{"formula": "HfNb2P", "sg": "Cmcm", "case": "Ti substituting for Hf, 1 in 6", "xc": "DFT (r2SCAN)", "substitution energy [eV]": 0.40}
{"formula": "TiCu2Ga", "sg": "Fm-3m, #225", "case": "Pt substitutional on Cu, 1 in 16", "xc": "r2SCAN+D3(BJ)", "density of states within about 0.4 eV of the Fermi level [states/eV per atom]": 0.368}
{"formula": "TiNb2Mo5", "sg": "I4/mmm, #139", "xc": "DFT (LDA)", "remark": "doubtful: it includes the strain energy of another functional's geometry", "formation energy [eV per atom]": -0.11}
{"formula": "huntite-type LaFe3B4O12", "xc": "DFT (PBEsol)", "remark": "not the ground state", "largest spin moment on one atom [μB]": 3.942}
{"formula": "Sr4Ag3AuBi4", "sg": "P-43m, #215", "xc": "BLYP", "formation energy [eV per atom]": -0.69}
{"formula": "Ca3W2N6", "case": "(101) slab, about 8 Å thick (on the ordered crystal's own axes), with P for the outermost N", "xc": "DFT (PBEsol)", "electron affinity [eV]": 4.36}
{"formula": "Hg5Zn2Se7", "sg": "P1", "case": "Sb substituting for Se (site 2 of 4), 1 in 14", "xc": "r2SCAN+SOC", "remark": "doubtful: it includes the strain energy of another functional's geometry", "substitution energy [eV]": 1.53}
{"formula": "La2S2Po", "sg": "P-3m1", "xc": "DFT (r2SCAN)", "lattice constant a [Å]": 4.761, "lattice constant c [Å]": 7.975}
{"formula": "ZrPtSe2Te2", "sg": "P-3m1, #164", "case": "Bi substitutional on Pt, 1 in 4", "xc": "optB86b-vdW", "density of states within about 0.4 eV of the Fermi level [states/eV per atom]": 0.381}
{"formula": "TiTaN", "sg": "P3m1", "xc": "hybrid DFT (HSE06)", "remark": "doubtful: it includes the strain energy of another functional's geometry", "formation energy [eV per atom]": -1.26}
{"formula": "BaCaIr2N2", "sg": "P-4m2, #115", "case": "neutral Ir self-interstitial, 24-atom cell", "xc": "AM05", "density of states within about 0.4 eV of the Fermi level [states/eV per atom]": 0.343}
{"formula": "SrScAgSeTe2", "sg": "Cmcm, #63", "case": "neutral Ag-on-Se antisite, 36-atom cell, from the pure elements", "xc": "hybrid DFT (HSE06)", "remark": "doubtful: it includes the strain energy of another functional's geometry", "formation energy [eV]": 3.60}